DFT results

Formula & Symmetry & System & Method & Remark & Result \\
\hline
fcc Rh(111) roughened by a two-layer-high mound of about one monolayer of its own atoms & - & A = 100 Å² per surface cell & LAK + Boltzmann transport & the same calculation in r2SCAN missed its lab check & drift-momentum loss fraction 1 − p on electron scattering (specular = 0) 0.957; resistivity increase due to surface scattering times film thickness, per surface, for thick films 4.96 μΩ cm nm \\
glassy InGaZnO$_4$ & - & O atom (neighbours Ga at 1.95 Å (which has 4 O), In at 2.15 Å (5 O), In at 2.20 Å (5 O), In at 2.31 Å (5 O)), defect-free, melt-quenched sample 1, broadened by 1 eV, energy scale aligned to the experimental peak of ZnO & LAK with a full core hole on r²SCAN geometries & such values missed their lab check; a learned potential made the glass & O K-edge XANES onset energy at σ = 0.25 Mb 532.11 eV; normalized first moment of the O K-edge XAS spectrum over 528–548 eV 538.48 eV; oxygen K-edge absorption peak energy (1st of 3 peaks) 533.6 eV; photon energy of O K-edge absorption peak 2 of 3 541.8 eV; O K-edge absorption peak energy (3rd of 3 peaks) 545.7 eV \\
Al$_5$W & P6$_3$22, no. 182 & W interstitial & RPBE + transition-state theory with r²SCAN vibrations & the same calculation in r2SCAN missed its lab check on diffusion in compounds; its lowest form is W on Al's site plus Al interstitial; a lower path may exist; may depend on the cell's size & log10 of the defect diffusivity in the basal plane in cm²/s at 300 °C -11.3 \\
AP-stacked WSe$_2$/MoSe$_2$ vdW heterobilayer (bottom → top, AbA BaB) & - & sites lettered from the bottom, anions in capitals, strained to a common lattice, in an applied vertical field D/ε0, positive upward, atoms held fixed, steps are vacuum above minus below, without the applied field's own drop & HSE06 on r²SCAN+rVV10 geometries & not checked against measurements & electrostatic potential step at D/ε$_0$ = -2 V/nm -2231.3 mV; electrostatic potential step at D/ε$_0$ = 0 V/nm -27.6 mV; electrostatic potential step at D/ε$_0$ = 2 V/nm 2175.7 mV \\
surface reaction CH$_3$CH(CH)CH$_3$_ads → CH$_3$CH(C)CH$_3$_ads + H_ads on NiAl(110), Al/Ni termination & - & - & harmonic transition-state theory on rev-vdW-DF2 & this method missed its lab check on barriers & log10(k$_1$/s⁻¹), forward step, T = 200 °C 10.7; log10(k$_1$/s⁻¹), forward step, T = 300 °C 11.2; log10(k$_1$/s⁻¹), forward step, T = 400 °C 11.5; log10 of the backward rate constant in site⁻¹ s⁻¹ at 300 °C and unit coverages 7.5 \\
clean Co(0001) & - & ordered monolayer of the carboxylic acid C7H6O2 (R-COOH → RCOO* + ½ H2, R = phenyl), surface density 3.17 molecules per nm², 1 in each cell & BEEF-vdW on rev-vdW-DF2 geometries & not checked against measurements & ΔE$_{rxn}$ per molecule (vs uncoated surface + gas, negative if favourable) -0.99 eV; bare-surface work function Φ$_0$ 5.14 eV \\
CoCp(CO)2 adsorbed on Ru(0001), with a full layer of H in fcc hollows & - & adsorbed without dissociation, 0.99/nm² & r²SCAN+rVV10 & - & Bader charge on the adsorbate (net, positive for electron loss) 0.02 e; work function change upon adsorption -0.69 eV \\
gas-phase ion-pair formation e⁻ + SiCl2(NEtMe) → SiCl(NEtMe)⁺ + Cl⁻ + e⁻ & - & - & ωB97M-V//ωB97X-D3(BJ) & not checked against measurements & 0 K thermochemical limit for the reaction 7.48 eV \\
amorphous SiO2 with one OH group to six Si (modelled as Si36O75H6) & - & one Kr atom, at one cell's lowest site, centred 3.16 Å from the nearest atom of the undisturbed glass, closest contact Kr to O 3.23 Å & PBE0-D3(BJ) on r²SCAN+rVV10 geometries & not checked against measurements; the glass is a bond-switching model & E$_{sol}$ (vs. free gas, < 0 if bound) -0.18 eV \\
IrF$_2$(a) + H(a) → IrF(a) + HF(a) step at the silicon-terminated (011) plane of IrSi (indexed with b < a < c) & - & - & harmonic transition-state theory on optB88-vdW//rev-vdW-DF2 & the same calculation in rev-vdW-DF2 missed its lab check on barriers; an earlier saddle may be higher & log10 of the site-normalized forward rate constant in s⁻¹ at unit coverages, 200 °C 12.1; log10 of the site-normalized forward rate constant in s⁻¹ at unit coverages, 300 °C 12.2; log10 of the site-normalized forward rate constant in s⁻¹ at unit coverages, 400 °C 12.2; log10 of the backward rate constant in site⁻¹ s⁻¹ at 300 °C and unit coverages 7.2 \\
a single Ru adatom on Cu(111) under 3% of biaxial compression & - & - & RPBE & not checked against measurements & minimum activation energy for surface diffusion by hopping 0.036 eV \\
a-InGaZnO (In:Ga:Zn = 4:2:3) & - & O atom (neighbours Ga at 1.87 Å (which has 4 O), Ga at 1.90 Å (4 O), Zn at 2.10 Å (4 O), In at 2.38 Å (5 O); 2.35 Å from the defect) at interstitial H (charge -1; as H on metal; nearest metals In at 1.9 Å, In at 1.9 Å, Ga at 2.8 Å, Ga at 2.9 Å and In at 3.2 Å) & HSE06 ΔSCF on r²SCAN geometries & not checked against measurements; a learned potential made the glass; usually not the lowest form at this charge; without the cell's charged background, about 0.2 eV higher per unit of positive charge & core-electron binding energy shift ΔCEBE of O 1s from the O mean in the defect-free film 0.21 eV \\
SiH3 adsorbed on Si(100)-(2×1), with one Cl on each dimer atom & - & coverage 0.85 per nm², intact & r²SCAN+rVV10 & a self-trapped state could be lower; the gap nearly closes, so it's sensitive to the cell and method; at best metastable, as a reacted form is lower in r2SCAN+rVV10 & surface distortion energy 0.51 eV; E(adsorbate in adsorbed geometry) − E(relaxed free adsorbate) 0.18 eV; adsorbate-surface interaction energy E$_{int}$ at the adsorbed geometry -1.16 eV; nonlocal dispersion contribution to the adsorption energy -0.26 eV; change in zero-point vibrational energy on adsorption 0.15 eV; highest normal-mode wavenumber of the adsorbate in the harmonic approximation 2308 cm^-1 \\
amorphous In-Ga-Zn oxide (In:Ga:Zn = 5:1:3) & - & O atom (bonded to 4 In; 3.32 Å from the defect) at interstitial H (charge -1; as a hydroxyl; nearest metals Zn at 2.4 Å, In at 2.5 Å, In at 2.6 Å, In at 2.9 Å and In at 3.1 Å) & HSE06 on r²SCAN geometries & such values missed their lab check; a learned potential made the glass; it may ionize in a larger cell; metals trap two of the electrons, and in HSE06 such forms are almost never as stable as charge +1; includes a lasting rearrangement of the glass & NQCC C_Q for ¹⁷O -2.70 MHz \\
α-cristobalite SiO$_2$(101) surface with 4.9 single silanol groups per nm² & - & O atom (in C3H9AlNO; bonded to C and Al; accepting an H bond from O) of the adsorbed product of the step O-AlMe(OiPr)* + NH3 → O-Al(NH2)(OiPr)* + CH4 (earlier: AlMe2(OiPr) monomer binds at O-H and loses Me as CH4), 0.61 nm⁻² coverage & r²SCAN ΔSCF on r²SCAN+rVV10 geometries & not checked against measurements; the product may have lower forms & O 1s core-level shift (CLS) referenced to the O with bonded neighbors C and Al in the free Me2Al(OiPr) molecule 0.11 eV; initial-state part of the O 1s shift (relative to O bonded to C and Al in gaseous AlMe2(OiPr)) 0.72 eV; final-state (screening) part of the O 1s shift (relative to O bonded to C and Al in gaseous AlMe2(OiPr)) -0.61 eV \\
Si$_{0.5}$Ge$_{0.5}$(100)(2×1) with two Cl per dimer (one on each atom) & - & etch step Cl2(g) → Cl (on the site's neighbour Ge and the site's own Ge) + Cl (on the site's own Ge), with the surface's Ge-Ge parted (the first reaction of Cl2 near the Ge-Si back bond of (*Ge)(*Si)GeCl2; once the site has reacted with 1 Cl2), at a site with one Ge that starts bonded to Cl at 2.18, Cl at 2.27, Si at 2.44 and Ge at 2.52 Å, 1.22 nm² cell & r²SCAN+rVV10 & not checked against measurements; includes the strain of a crowded layer; one random arrangement of the alloy & adsorption energy E$_{ads}$ before reaction (negative = exothermic) -0.22 eV; reaction energy ΔE$_r$ (product relative to isolated reactants) -1.93 eV \\
aqueous ligand exchange [Cr(H$_2$O)$_6$]³⁺ + C$_3$H$_2$O$_4$²⁻ → [Cr(C$_3$H$_2$O$_4$)(H$_2$O)$_4$]⁺ + 2 H$_2$O & - & ligand, in any protonation state: malonate & PBE0-D3(BJ)/SMD//B3LYP-D4 with no outer waters & the same calculation in ωB97M-V/SMD missed its lab check; the method's mean absolute error on like measurements is 8.8 log units & base-10 logarithm of the binding constant K at 25 °C 28.3 \\
CO precursor or reactant on a fluorinated monoclinic ZrO$_2$($\bar{1}$11) surface with 18.0 fluorine atoms per nm² & - & adsorbed without dissociation, 0.75/nm² & RPBE-D3//r²SCAN+rVV10 & not checked against measurements; the surface is metastable, as it has a lower form & energy of adsorption, negative when adsorption is favorable -0.11 eV \\
V_O near the a-HfO$_2$/a-InGa$_3$Zn$_2$O$_8$ interface & - & 2.6 Å into the amorphous InGa3Zn2O8 from interface 2, total charge +2, reaction: H in the O vacancy + H on a nearby anion → the vacancy + H2 & HSE06 & one path at one site in one model; not checked against measurements & activation energy of the reverse reaction 0.21 eV \\
TiN(001)/a-ZrO$_2$/TiN(001) stack with 5.2 extra O atoms per nm² & - & mean line of the regular Ti atoms inside the electrode in a stack & LAK ΔSCF on r²SCAN geometries & one small model of the interface & Fermi-level-referenced Ti 2p3/2 binding energy (calibrated with one measured line) 454.96 eV \\
amorphous Al$_2$O$_3$ with 7.2 OH/nm² & - & reaction O-H* + butanal → O-(butanal·H)*, lateral cell area 1.11 nm², under 10 Pa of gas & transition-state theory on HSE06-D3(BJ)//r²SCAN+rVV10 & r2SCAN+rVV10 missed its lab check on sticking probabilities; includes a surface proton's move; one patch of a glass that a learned potential made; other bonds change too; the product can fall back, so it assumes a further step that takes 1 s; the slab has a lower form; with estimated vibrations & log10(r$_{net}$ / s⁻¹) per site at 150 °C, competing reactions neglected -12.1; log10(r$_{net}$ / s⁻¹) per site at 250 °C, competing reactions neglected -12.6; log10(r$_{net}$ / s⁻¹) per site at 350 °C, competing reactions neglected -13.0; log10(r$_{net}$ / s⁻¹) per site at 450 °C, competing reactions neglected -13.2 \\
dissociation of adsorbed CH$_3$CCH into CH$_2$CCH* and H* on Al-terminated θ-CuAl$_2$(001) & - & - & optB88-vdW//rev-vdW-DF2 & the same calculation in rev-vdW-DF2 missed its lab check & reaction barrier measured from the adsorbed reactant 1.11 eV; E$_{TS}$ − E(gas-phase reactant) -1.14 eV \\
free pair of neutral lithium and selenium atoms & - & energies in the center-of-mass system, collision at zero impact parameter, lowest state found & scalar-relativistic MP2 & not checked against measurements & closest-approach distance at 1000 eV 0.2793 Å; closest-approach distance at 3000 eV 0.1656 Å \\
a-Al$_2$O$_3$-coated ZnO(11$\bar{2}$0) & - & O atom (bonded to 4 Zn at 1.97 to 1.98 Å; 5.6 Å into the ZnO from the interface) in a stack & HSE06 & one small model of the interface & ground-state intrinsic atomic orbital charge q$_{IAO}$ of O -1.45 e \\